Calculated properties

Formula	Theory	Remark	Reaction energy (each species adsorbed separately) [eV]
COOH(a) → CO(a) + OH(a) on the ruthenium (10$\bar{1}$1) surface	RPBE//rev-vdW-DF2	not checked against measurements	-0.98